Simulation summary

Q: What does r2SCAN give for neutral antisite Al on the Ge sublattice (Al_Ge) in lanthanum aluminum germanide (space group P6_3/mmc, #194) (48-atom cell)?
A: The average outward relaxation of the first-neighbor shell around the defect is 0.006 angstrom and the displacement d_max of the most displaced host atom is 0.059 angstrom.

Task: estimate the r2SCAN result for a neutral missing Al atom (V_Al) (site 2 of 3) in La2Cu3ZnAl4 (space group P-4m2, #115) (30-atom cell).
Answer: average outward relaxation of the first-neighbor shell around the defect -0.007 angstrom and displacement d_max of the most displaced host atom 0.162 angstrom

Q: What does r2SCAN give for a neutral missing Cd atom (V_Cd) (site 6 of 6) in MgCd6Se6Te (space group R3m, #160) (42-atom cell)?
A: The average outward relaxation of the first-neighbor shell around the defect is -0.139 angstrom and the displacement d_max of the most displaced host atom is 0.203 angstrom.

Task: estimate the PBEsol result for neutral antisite Al on the Fe sublattice (Al_Fe) (next to 4 Al, 3 Co and 7 Fe) in Fe4CoAl2 (space group R-3m, #166) (28-atom cell).
Answer: average outward relaxation of the first-neighbor shell around the defect 0.030 angstrom and displacement d_max of the most displaced host atom 0.087 angstrom

Q: What does r2SCAN give for a neutral missing O atom (V_O) (2-fold site) in SnZnGe2O6 (space group R3, #146) (40-atom cell)?
A: The average outward relaxation of the first-neighbor shell around the defect is 0.144 angstrom and the displacement d_max of the most displaced host atom is 0.629 angstrom.

Q: What does r2SCAN give for a neutral missing Ge atom (V_Ge) (site 8 of 11) in SnGe15 (space group Amm2, #38) (32-atom cell)?
A: The average outward relaxation of the first-neighbor shell around the defect is -0.263 angstrom and the displacement d_max of the most displaced host atom is 0.305 angstrom.

Q: What does r2SCAN give for a neutral missing Cu atom (V_Cu) (site 2 of 2) in La4Cu3S4O4 (space group Fmm2, #42) (30-atom cell)?
A: The average outward relaxation of the first-neighbor shell around the defect is 0.083 angstrom and the displacement d_max of the most displaced host atom is 0.128 angstrom.

Task: estimate the r2SCAN result for neutral antisite Pd on the Ag sublattice (Pd_Ag) (next to 3 Ag, 8 Au and 1 Pd) in PdAu7Ag4 (space group P-1, #2) (24-atom cell).
Answer: average outward relaxation of the first-neighbor shell around the defect -0.013 angstrom and displacement d_max of the most displaced host atom 0.023 angstrom